At the r2SCAN level, SrScZn4 (P6/mmm) shows a CIE L* of 75, a color coordinate a* of 4, a CIE b* of 1 and a CIE 1976 a,b chroma of 5.
According to r2SCAN, Cs₂TlAsF₆ (Fm-3m) has a hull distance of 74 meV per atom, a cohesive energy of 3.61 eV/atom, a mass density of 5.25 g cm⁻³ and a SOC-corrected formation energy of -2.436 eV/atom.
According to HSE06, C₁₀H₁₇NO₃S (P-1) has a theoretical lowest direct bandgap of 5.16 eV and a theoretical band-gap energy (incl. SOC) of 5.16 eV.
According to r2SCAN, Nb₃SnB₂ (P6₃/mmc) has a position of the reflectivity dip of 450 nm and a R_min at the reflectivity dip of 46 %.